Computed values

Co2NiGe (I4/mmm) by r2SCAN => magnetic moment at the Co site 1.67 μ_B, magnetic moment at the Ni site 0.52 μ_B, magnetic moment at the Ge site -0.05 μ_B
YTa₂Al₄ (I4/mmm, no. 139) by r2SCAN => mean atoms-in-molecules (AIM) basin volume for Y 15.7 Å3, mean atoms-in-molecules (AIM) basin volume for Ta 21.0 Å3, mean atoms-in-molecules (AIM) basin volume for Al 17.7 Å3
rhombohedral LaCuO₃ by r2SCAN => per-atom electron population of the occupied La(5d) states 1.1, mean energy of the filled lanthanum 5d states measured from the valence band edge -3.06 eV, per-atom electron population of the occupied La(4f) states 0.2, mean energy of the filled lanthanum 4f states measured from the valence band edge -2.23 eV, per-atom electron population of the occupied Cu(3d) states 8.9, mean energy of the filled copper 3d states measured from the valence band edge -3.67 eV
ScCoIr₂B (P4/mmm, no. 123) by r2SCAN => magnitude of ms(Co) with SOC 1.51 μ_B, net spin magnetic moment including spin–orbit interaction 1.45 μB per formula unit
Sr3GeTe4 (Pmn21) by r2SCAN+rVV10 => electron effective mass 0.38 m_0
IrPt₂Al₃ (P4/mmm, no. 123) by r2SCAN => mean net atomic charge of Ir from Bader analysis -2.51 e, mean net atomic charge of Pt from Bader analysis -2.03 e, mean net atomic charge of Al from Bader analysis 2.19 e
SnI₃Cl (P2₁, no. 4) by r2SCAN+rVV10 => nearest-neighbour Sn–Cl distance 2.34 Å, nearest-neighbour Sn–I distance 2.66 Å
VSbSe₄ (C2/m, no. 12) by r2SCAN+rVV10 => elastic stiffness constant C11 32.3 GPa, elastic stiffness constant C12 11.1 GPa, elastic stiffness constant C13 18.0 GPa, elastic stiffness constant C22 111 GPa, elastic stiffness constant C23 29.5 GPa, elastic stiffness constant C33 127 GPa
AgGe3Te4 (Pm) by r2SCAN+rVV10 => real part of the dielectric function at 633 nm 2.0, imaginary dielectric function ε2(633 nm) 38
La₆SbAs₅ (C2/m, no. 12) by r2SCAN+rVV10 => real part of the dielectric function at 633 nm 8.0, imaginary dielectric function ε2(633 nm) 8.5
RbTl₂In₃F₁₂ (R3̄m, no. 166) by r2SCAN shifted to the HSE06 gap => energy at which direct absorption first reaches 1 per micrometre 5.36 eV, computed absorption onset relative to the band gap 0.16 eV, energy at which direct absorption first reaches 10 per micrometre 5.64 eV, 589 nm absorption coefficient due to k-conserving transitions 0.00 per μm, ideal solar conversion efficiency of a 0.5 micron thick PV cell without phonon-assisted absorption 0.0 %
MnSO₄·H₂O (C2/c, no. 15) by HSE06 => computed Eg 5.64 eV
Ba₂(BO₃)Br (P3̄m1, no. 164) by r2SCAN => incompressibility 48 GPa
CsVH2Br8 (P-1) by r2SCAN+rVV10 => mean atomic volume 27.6 Å³/atom
Hf₂ZrPtAu₂Al₃ (Amm2, no. 38) by r2SCAN => Zr quadrupolar coupling constant CQ (absolute value) 26.2 MHz, position of the highest-frequency peak in the zirconium NQR spectrum 7.02 MHz
Na₃In₃GeO₈ (R3̄m, no. 166) by r2SCAN + spin-orbit coupling => SOC-induced valence-band spin splitting 0.00 meV, valence-band spin-splitting constant 0.00 eV Å, spin splitting of the conduction band 0.00 meV, spin-splitting parameter α of the conduction band 0.00 eV Å